First-principles data

Crystal; Space group; Case; Method; Remark; E_form [eV per atom]
Pt2CuAl3; Cmmm; -; rMS-RPBEl; doubtful: it includes the strain energy of another functional's geometry; -0.80
ordered InAs₀.₅P₀.₅; Cm, #8; -; r2SCAN meta-GGA; -; -0.37
Ba₂Ir₃Pt; R-3m, #166; -; SevenNet-0 (machine-learned potential); -; -0.26
ordered SrPt₂Sn₀.₅Ge₀.₅Si; P-4m2, #115; 1 + 1 superlattice; r2SCAN meta-GGA; -; -0.92
HgAsP; Pmma; 1 + 1 superlattice; HSE06 hybrid DFT; doubtful: it includes the strain energy of another functional's geometry; 0.08
PtRhIn4; P4/mmm; 1 + 1 superlattice; HSE06 hybrid DFT; doubtful: it includes the strain energy of another functional's geometry; -0.55
At₂Pb; -; two-dimensional structure; rev-vdW-DF2; -; -0.62
ordered Hf₀.₂₅Zr₀.₂₅Ti₀.₅Te₂; P2/m, #10; 2 + 2 superlattice; r²SCAN+D3(BJ); -; -0.92
AuBaCu₂Pt₂; Cccm, #66; -; r²SCAN+rVV10; -; -0.36
Ag₂LuTe₄Y; P-3m1, #164; 2 + 2 superlattice; HSE06 hybrid DFT; -; -1.08
CrMoP2; P-3m1; 1 + 1 superlattice; r²SCAN+rVV10; doubtful: it includes the strain energy of another functional's geometry; -0.53
Ga₂In₂N₂PSb; P-4, #81; 2 + 2 superlattice; DFT (PBEsol); -; -0.05
AsPTa; Cm, #8; -; DFT-LDA; -; -0.65
GeIr₂Sc; I4/mmm, #139; -; HSE06 hybrid DFT; doubtful: it includes the strain energy of another functional's geometry; -0.85
ordered Hf₀.₅Zr₀.₅SeTe; P-3m1, #164; 2 + 2 superlattice; DFT-LDA; doubtful: it includes the strain energy of another functional's geometry; -1.08
Ca₃MgN; Pm-3m, #221; -; HSE06 hybrid DFT; -; -0.39
Hf₂Rh₃; I4/mmm, #139; -; r2SCAN meta-GGA; -; -0.87
CoIrSc₂; Fm-3m, #225; -; DFT-LDA; doubtful: it includes the strain energy of another functional's geometry; -0.76
AuCsS₂; P4/mbm, #127; -; DFT (PBEsol); -; -0.62
CsGdSSe; P2/m, #10; 1 + 1 superlattice; MACE-MPA-0+D3(BJ) (machine-learned potential); -; -1.88
O₆Sb₂U; C2/m, #12; -; r²SCAN+D3(BJ); -; -2.26
InScTe₂; P-6m2, #187; 4 + 4 superlattice; DFT-LDA; doubtful: it includes the strain energy of another functional's geometry; -0.78
Al₃Co₂Fe₂Si; P4mm, #99; 2 + 2 superlattice; DFT (PBEsol); -; -0.57
TaW2; Fd-3m; -; DFT (PBEsol); -; 0.08